HSE06 on r2SCAN geometries run on low-density non-crystalline InGaZnO₄ (mass density 5.24 g/cm³), In atom (neighbours O at 2.06, 2.11, 2.12, 2.13 and 2.13 Å; nearest metal In at 3.19 Å; 3.07 Å from the defect) at interstitial H (charge 0; as H on metal; nearest metals Zn at 1.7 Å, In at 2.2 Å, Zn at 2.5 Å, Ga at 2.8 Å and In at 3.1 Å) (remark: a learned potential made the glass; the structure isn't a minimum in HSE06; this method's Ga and In couplings were 30 to 70% too small in two measured radicals; the isotropic part lacks core polarization; this form is never the stable one in HSE06) finished: isotropic hyperfine parameter a for In-115 = -36.7 MHz, principal value of A(¹¹⁵In) with the smallest magnitude = -36.1 MHz, A_mid(¹¹⁵In) (hyperfine principal value of intermediate magnitude) = -36.8 MHz, ¹¹⁵In A-tensor principal value (largest by absolute value) = -37.1 MHz
one-shot HSE06 on r2SCAN+rVV10 orbitals and geometries run on free-standing wurtzite (P6_3mc) GaN(0001) slab with 10 cation layers, 2×2 surface unit cell, area 35 Å², 3 F⁻ added to the positively charged face and an equal number of H⁺ to the negatively charged face (remark: not checked against measurements; sensitive to the arrangement of H; the k-mesh can miss a band edge) finished: ionization energy (IE) of the surface toward which the polarization points = 8.15 eV, ionization potential (IP) of the negative polar face = 4.41 eV, χ (P⁺ surface) = 5.30 eV, electron affinity of the negative polar surface = 1.57 eV, calculated VBM–CBM gap (counting any surface states) = 2.85 eV
rev-vdW-DF2 run on H-passivated Si(111) surface with one H per top-layer Si, ordered monolayer of the alkene C13H26 (Si-H* + R-CH=CH2 → Si-CH2CH2R*, R = undecyl), 2-molecule cell, 3.13 molecules/nm² (remark: this kind of calculation missed its lab check) finished: SAM thickness (uncoated surface's top atom to molecules' top atom, H atoms excluded) = 10.6 Å
r2SCAN meta-GGA run on substitutional H on an O site in amorphous indium gallium oxide (In/Ga = 1/2), charge: 0, H–Ga bond: 1.67 Å, H–In bond: 2.04 Å, nearest O to H: 2.48 Å (remark: a learned potential made the glass) finished: Bader atomic charge of H = -0.50 e
HSE06 hybrid DFT run on interstitial hydrogen near the interface between amorphous HfO₂ and the underlying amorphous InGaZn₄O₇, z = 1.1 Å into a-InGaZn₄O₇ (z = 0 at interface 1), nearest bonded atoms 1 O at q = +1, 1 Hf and 1 Zn at q = -1 (remark: one site in one model) finished: M_tot (spin) for charge state -1 = 0.00 μ_B, shortest bond length of the H atom, to Zn, charge state -1 = 1.642 Å, IAO-based partial atomic charge on H at total charge -1 = -0.45 e
ωB97M-V/SMD//B3LYP-D4 run on aqueous cleavage of the Hf-N bond of Hf(NH2)3-NHHf(NH2)3 (a cluster model of a nitrogen-rich nitride of Hf) by H3PO4, 3 additional explicit waters, etchant concentration 1 mol/L, via initial coordination of the entering group to the metal (remark: this method missed its lab check; another path, with a much lower barrier, may be taken instead; the metal has fewer neighbors than in many solids, so may react far more easily than its film; the metal may hold too few waters; ωB97M-V's barriers on metals are below measured ones; forms with a further bridge, which can be much lower, were left out) finished: effective activation Gibbs energy at 25 °C (maximum rise above the lowest preceding minimum, reactants included) = 76.7 kJ/mol, log10 k (Eyring, per bond, k in s⁻¹, 25 °C, 1 M etchant) = -0.7
HSE06 ΔSCF on r2SCAN geometries run on ZrHfO₄ in Pc, defect pair of a H interstitial and a H interstitial, polar orthorhombic phase, Hf and Zr in alternate (001) planes, charge -2, atom: Hf with 1 H at 2.02 Å and 7 O at 2.06 to 2.26 Å, 2.0 Å from the defect (remark: such values missed their lab check, which had only other elements; the frozen core may make Hf's shifts 10 to 20% too large) finished: change in hafnium 4f binding energy from its perfect-crystal value = -0.62 eV
HSE06 on r2SCAN geometries run on added Ga atom in a-SiCN:H (H content 39 at.%), total cell charge 0, mean over cells of the lowest-energy site (remark: not checked against measurements; the glass is a bond-switching model; the glass settled further in some cells) finished: E_sol vs. isolated Ga atom = -0.92 eV
ωB97M-V//ωB97X-D3(BJ) run on the gas-phase dissociation 4-CF3C6H4NH2⁺ → C7H5F3N⁺ (SMILES [NH]c1ccc(C(F)(F)F)cc1) + H, parent molecule: 4-(trifluoromethyl)aniline (remark: not checked against measurements) finished: dissociation energy D_0 = 4.37 eV
optB88-vdW//rev-vdW-DF2 run on Langmuir–Hinshelwood step N₂H₄* + Cl* → NH₂NH* + HCl* on the (111) surface of Rh precovered with 4.0 Cl per nm², periodic surface cell of 1.01 square nanometres (remark: the same calculation in rev-vdW-DF2 missed its lab check on clean surfaces' barriers) finished: activation energy Ea (reference: reactants adsorbed separately) = 1.26 eV, ΔΔE_TS (covered − clean, each vs. gas phase) = 0.04 eV
ωB97M-V//r2SCAN+rVV10 run on Cl-covered monoclinic HfO₂(1̄11), 9.2 Cl atoms/nm², ligand transfer Cl* + BBr3 → Br* + BClBr2, which hands Br to a top Hf atom (originally bonded to 4 O and 3 Cl), in-plane supercell area: 1.31 nm2 (remark: r2SCAN+rVV10 missed its lab check on barriers; a far lower form of the product probably exists; a lower path may exist; includes the strain of a crowded layer) finished: reverse barrier from the adsorbed products = 1.63 eV
r2SCAN + a Boltzmann size-effect model run on L12 Pd₃Sc, (110)-oriented single crystal, current direction [001], completely diffuse boundary scattering at the surfaces (remark: not checked against measurements; its bulk resistivity comes from a calculation that missed its lab check) finished: resistivity at 295 K for a film thickness of 5 nm = 18.4 micro-ohm cm, resistivity at 295 K for a film thickness of 10 nm = 14.9 micro-ohm cm, resistivity at 295 K for a film thickness of 20 nm = 13.0 micro-ohm cm
HSE06-D3(BJ)//r2SCAN+rVV10 run on amorphous SiO2 with 4.1 OH per nm², reaction [C2H3O2]* + HfCpCl3 → Cl* + [C2H3O2]Hf(C5H5)Cl2 (HfCpCl3 = trichloro(cyclopentadienyl)hafnium) at a full inhibitor layer of acetic acid (bound by AcOH + OH* → C2H3O2* + H2O; 3.4 per nm²), 1.45 nm² cell (remark: not checked against measurements; an unconfirmed saddle; one patch of a glass that a learned potential made; the slab has a lower form) finished: transition-state level, with the zero of energy at the separated reactants = 0.21 eV, ETS − EIS, with the adsorbed state as initial state (IS) = 1.20 eV
DFT (PBEsol) run on MoSi₂ in I4/mmm, C11b phase, pure shear stress on the (013) plane in the [100] direction finished: true (Cauchy) shear stress when sheared by 21% = 29.4 GPa, true (Cauchy) shear stress when sheared by 22.8% = 28.5 GPa, true (Cauchy) shear stress when sheared by 24.5% = 25.7 GPa
scalar-relativistic r2SCAN run on neutral Si atom interacting with a neutral P atom in vacuum, lowest electronic state found, unrestricted calculation finished: Nα − Nβ at R = 0.45 Å = 1, Nα − Nβ at R = 0.5 Å = 1, Nα − Nβ at R = 0.6 Å = 1, Nα − Nβ at R = 0.7 Å = 1, Nα − Nβ at R = 0.8 Å = 1, Nα − Nβ at R = 0.9 Å = 1
PBE0-D3(BJ)/SMD//B3LYP-D4 run on Ti-N cleavage by aqueous OH⁻ etchant on surface-oxidized Ti nitride (surface cluster model Ti(OH)₃-NHTi(OH)₃), microsolvated by 3 additional H2O, c(etchant) = 1 mol/L, bond hydrolysis (remark: this method missed its lab check; the metal has fewer neighbors than in many solids, so may react far more easily than its film; the metal may hold too few waters; ωB97M-V's barriers on metals are below measured ones; forms with a further bridge, which can be much lower, were left out) finished: effective activation Gibbs energy at 25 °C (maximum rise above the lowest preceding minimum, reactants included) = 9.2 kJ/mol, log10 k (Eyring, per bond, k in s⁻¹, 25 °C, 1 M etchant) = 11.2